{"formula": "Sn3GeSSe7", "sg": "Pm", "case": "sheet, 1 layer", "xc": "SevenNet-0+D3(BJ) (machine-learned potential)", "E_form [eV per atom]": -0.31}